DFT results

Task: estimate the HISS result for an O DB with two Hf back bonds near the amorphous HfO2/monolayer MoS2 interface (at a depth of 1.2 Å in amorphous HfO2 from interface 1) (remark: one site in one model; the same calculation in HSE06 missed its lab check).
Answer: Et − EV (0/-1, ML MoS2) 0.61 eV

Q: What does r²SCAN+rVV10 give for an O vacancy near the interface of amorphous SiO2 on monolayer MoS2 (1.8 Å from interface 1 in a-SiO2, coordinated by 2 Si) (remark: one site in one model; one charge is only metastable; not converged with the cell's size; the same calculation in HSE06 missed its lab check)?
A: The Et − EV (+1/0, ML MoS2) is -0.51 eV.

Task: estimate the r²SCAN+rVV10 result for an O dangling bond (backed by one Al) near the interface of amorphous Al2O3 on monolayer MoS2 (at a depth of 0.3 Å in amorphous Al2O3 from interface 2) (remark: one site in one model; a metastable level in HSE06; a nearby site is lower; a lower state of another sort isn't counted; includes a wider rearrangement of the stack; the carrier is trapped on other atoms nearby; not converged with the cell's size; the same calculation in HSE06 missed its lab check).
Answer: Et − EV (0/-1, ML MoS2) 0.97 eV

Task: estimate the TASK result for a Mo vacancy near the interface of h-BN on monolayer MoS2 (in monolayer MoS2, 3.1 Å from interface 2, coordinated by 6 S) (remark: one site in one model; one charge is only metastable; the carrier is trapped on other atoms nearby; not converged with the cell's size; the same calculation in HSE06 missed its lab check).
Answer: Et − EV (-2/-3, ML MoS2) 2.42 eV